Relaxed structures from a DFT study of interstitial H in a stack of monoclinic HfO2(010) between TiN(001) electrodes with 3.7 more O per nm²

They can include metastable forms and reference structures, such as a clean host or a free molecule. Learned potentials proposed many of the starting structures, and made any amorphous part.

A periodic cell (HHf56N60O120Ti60), relaxed in HSE06:
297
Lattice="10.59 0 0 3.6134 10.0883 0 -0.6001 1.0899 30.2853" pbc="T T T"
N 8.748 0.34 0.003
Ti 6.75 0.852 0.02
Ti 2.569 1.581 -0.001
Ti 9.109 2.566 0.014
Ti 4.939 3.269 0.024
Ti 3.305 5.905 0.013
Ti 9.657 6.567 0.002
Ti 5.637 7.609 0.004
Ti 12.008 8.259 0.032
N 4.665 1.221 0.135
N 7.025 2.88 0.139
N 2.93 3.758 0.105
N 11.791 6.206 0.126
N 7.656 7.09 0.129
N 3.52 7.97 0.118
N 5.907 9.668 0.119
N 11.14 2.069 0.168
N 9.39 4.547 0.165
N 5.298 5.441 0.199
N 10.006 8.747 0.172
N 6.717 0.79 2.118
N 2.601 1.643 2.129
N 9.085 2.468 2.133
N 4.967 3.314 2.127
N 11.457 4.152 2.14
N 3.235 5.849 2.134
N 9.704 6.655 2.13
N 5.598 7.541 2.115
N 12.062 8.341 2.126
N 7.963 9.199 2.149
N 3.84 10.049 2.117
Ti 8.761 0.354 2.187
Ti 4.674 1.194 2.213
Ti 11.138 2.071 2.193
Ti 7.011 2.915 2.227
Ti 2.922 3.751 2.218
Ti 9.394 4.564 2.228
N 7.335 4.993 2.16
Ti 5.296 5.439 2.236
Ti 11.767 6.238 2.224
Ti 7.644 7.096 2.23
Ti 3.542 7.947 2.22
Ti 9.996 8.753 2.223
Ti 5.909 9.635 2.215
Ti 4.959 3.299 4.25
Ti 5.593 7.54 4.239
Ti 12.066 8.38 4.241
N 8.769 0.372 4.279
Ti 6.726 0.786 4.273
N 4.656 1.213 4.273
Ti 2.587 1.647 4.293
N 11.133 2.056 4.274
Ti 9.089 2.45 4.271
N 7.026 2.886 4.282
N 2.913 3.74 4.275
Ti 11.453 4.132 4.317
N 9.393 4.564 4.279
Ti 7.332 4.97 4.313
N 5.281 5.419 4.278
Ti 3.225 5.842 4.286
N 11.759 6.256 4.274
Ti 9.702 6.668 4.273
N 7.647 7.094 4.269
N 3.534 7.95 4.27
N 10.014 8.774 4.276
Ti 7.968 9.216 4.299
N 5.901 9.629 4.267
Ti 3.837 10.069 4.293
Ti 4.637 1.228 6.337
Ti 7.011 2.879 6.337
Ti 2.935 3.762 6.332
Ti 9.383 4.576 6.332
Ti 5.286 5.422 6.319
Ti 11.75 6.277 6.326
Ti 7.631 7.081 6.311
Ti 3.54 7.952 6.321
Ti 10.001 8.759 6.331
Ti 5.918 9.595 6.321
Ti 8.762 0.351 6.356
N 6.71 0.781 6.426
N 2.597 1.637 6.434
Ti 0.554 2.073 6.377
N 9.083 2.467 6.438
N 4.965 3.315 6.403
N 11.455 4.174 6.427
N 7.329 4.975 6.433
N 3.224 5.861 6.42
N 9.693 6.667 6.419
N 5.592 7.521 6.393
N 12.06 8.362 6.419
N 7.961 9.199 6.424
N 3.843 10.049 6.419
N 8.763 0.355 8.38
N 4.645 1.204 8.417
N 2.926 3.772 8.381
N 9.404 4.55 8.432
N 5.273 5.425 8.418
N 11.729 6.306 8.427
N 7.632 7.072 8.355
N 3.541 7.974 8.396
N 5.905 9.634 8.407
Ti 6.732 0.824 8.535
Ti 2.587 1.57 8.513
N 7.016 2.844 8.453
Ti 11.505 4.268 8.507
Ti 7.291 4.921 8.532
Ti 3.275 5.939 8.527
Ti 9.624 6.618 8.526
N 9.997 8.752 8.465
Ti 7.979 9.239 8.52
Ti 3.82 9.952 8.516
N 0.559 2.099 8.609
Ti 9.122 2.511 8.557
Ti 4.87 3.334 8.61
Ti 5.701 7.499 8.589
Ti 11.967 8.327 8.634
O 4.868 3.255 10.415
O 3.217 6.348 10.424
O 9.276 6.655 10.447
O 5.793 7.59 10.399
O 6.96 0.821 10.535
O 9.204 2.239 10.516
O 1.209 4.282 10.48
O 7.315 4.562 10.456
O 8.166 9.307 10.487
O 3.611 9.866 10.493
O 2.4 1.505 10.568
O 11.764 8.549 10.567
Hf 0.625 2.431 11.035
Hf 6.504 2.724 11.324
Hf 9.815 8.387 11.347
Hf 4.201 8.018 11.406
Hf 12.42 10.429 11.565
Hf 2.591 5.197 11.948
Hf 8.091 5.635 11.947
Hf 7.141 10.483 11.87
O 5.159 1.473 12.458
O 10.433 1.414 12.596
O 4.151 6.508 12.736
O 5.636 9.14 12.737
O 9.596 6.793 12.83
O 1.206 3.838 12.923
O 6.561 4.083 12.921
O 2.971 9.051 12.919
O 10.986 9.235 12.913
O 7.729 1.671 12.989
O 9.121 4.24 12.952
O 8.352 9.134 13.046
O 3.795 4.067 13.089
O 12.192 6.432 13.186
O 6.878 6.59 13.197
O 2.572 1.408 13.384
Hf 10.635 5.229 13.929
Hf 5.252 5.381 13.977
Hf 4.444 10.445 13.977
Hf 9.724 10.528 13.97
H 9.948 7.333 14.174
Hf 7.899 3.213 14.411
Hf 7.009 8.22 14.43
Hf 12.37 8.226 14.373
Hf 2.604 3.119 14.483
O 10.528 7.19 15.005
O 6.199 2.129 15.109
O 5.328 7.13 15.142
O 0.875 2.06 15.171
O 3.173 9.555 15.449
O 1.362 4.549 15.532
O 9.34 4.517 15.473
O 5.822 9.572 15.539
O 8.48 9.634 15.511
O 11.131 9.561 15.536
O 4.044 4.537 15.554
O 6.699 4.56 15.551
O 8.813 2.07 15.857
O 2.616 7.127 15.875
O 7.985 7.167 15.871
O 3.543 2.095 15.958
Hf 10.525 3.132 16.599
Hf 5.259 3.157 16.619
Hf 4.381 8.185 16.588
Hf 9.652 8.277 16.65
Hf 2.65 5.414 17.035
Hf 7.95 5.445 17.021
Hf 7.094 10.467 17.038
Hf 12.386 10.468 17.03
O 5.216 1.423 17.728
O 10.481 1.426 17.723
O 4.346 6.481 17.721
O 9.693 6.493 17.662
O 1.215 4.038 18.064
O 6.514 4.052 18.082
O 9.152 4.061 18.142
O 3.004 9.076 18.135
O 5.656 9.08 18.065
O 8.316 9.069 18.141
O 10.955 9.105 18.083
O 3.868 4.034 18.169
O 2.555 1.428 18.523
O 7.859 1.451 18.507
O 1.721 6.474 18.518
O 7.018 6.487 18.497
Hf 5.288 5.421 19.201
Hf 10.587 5.431 19.189
Hf 4.445 10.464 19.197
Hf 9.753 10.492 19.223
Hf 2.578 3.16 19.634
Hf 7.884 3.179 19.637
Hf 7.029 8.203 19.635
Hf 12.332 8.2 19.637
O 0.857 2.101 20.318
O 6.163 2.122 20.319
O 5.32 7.143 20.318
O 10.599 7.155 20.3
O 4.008 4.556 20.675
O 9.31 4.554 20.672
O 3.172 9.584 20.663
O 5.81 9.582 20.741
O 8.457 9.596 20.653
O 1.354 4.541 20.752
O 6.658 4.554 20.758
O 11.112 9.591 20.754
O 3.499 2.113 21.103
O 8.822 2.111 21.092
O 2.671 7.138 21.098
O 7.969 7.149 21.093
Hf 5.212 3.178 21.802
Hf 10.517 3.161 21.799
Hf 4.372 8.198 21.791
Hf 9.671 8.21 21.798
Hf 2.617 5.419 22.244
Hf 7.923 5.454 22.247
Hf 7.069 10.474 22.222
Hf 12.383 10.49 22.235
O 5.158 1.46 22.902
O -0.109 1.465 22.968
O 4.316 6.491 22.961
O 9.621 6.513 22.962
O 1.195 4.023 23.303
O 3.83 4.021 23.319
O 6.483 4.065 23.303
O 9.15 4.075 23.348
O 2.992 9.094 23.305
O 5.631 9.07 23.268
O 8.282 9.093 23.27
O 10.954 9.088 23.28
O 7.829 1.499 23.636
O 1.631 6.505 23.633
O 2.51 1.41 23.718
O 6.957 6.507 23.674
Hf 9.752 10.492 24.345
Hf 5.276 5.428 24.393
Hf 10.591 5.421 24.409
Hf 4.418 10.401 24.404
Hf 2.603 3.102 24.846
Hf 7.894 3.201 24.833
Hf 7.08 8.241 24.844
Hf 12.341 8.204 24.832
O 6.209 2.088 25.505
O 5.454 7.03 25.65
O 10.729 7.148 25.646
O 8.556 9.544 25.736
O 1.002 1.839 25.846
O 3.987 4.475 25.795
O 3.222 9.342 25.816
O 1.343 4.359 25.924
O 9.364 4.574 25.893
O 5.782 9.532 25.892
O 11.158 9.744 25.904
O 2.74 6.829 26.04
O 6.694 4.479 26.094
O 8.179 7.113 26.081
O 8.916 2.121 26.175
O 3.584 2.054 26.359
Hf 4.233 7.997 26.881
Hf 9.758 8.398 26.865
Hf 5.207 3.136 26.963
Hf 10.496 3.177 27.239
Hf 2.535 5.261 27.428
Hf 8.118 5.59 27.387
Hf 5.881 10.887 27.462
Hf 8.056 1.023 27.636
O 10.002 1.265 28.304
O 6.349 2.003 28.262
O 1.721 2.633 28.311
O 8.74 3.785 28.338
O 4.149 4.296 28.347
O 11.197 5.056 28.268
O 6.539 6.011 28.436
O 3.073 6.965 28.413
O 9.116 7.251 28.401
O 5.018 9.079 28.374
O 11.109 9.303 28.358
O 7.489 10.353 28.425
Ti 10.964 5.276 30.175
Ti 6.624 6.107 30.236
Ti 7.469 10.273 30.225
Ti 3.171 11.098 30.247
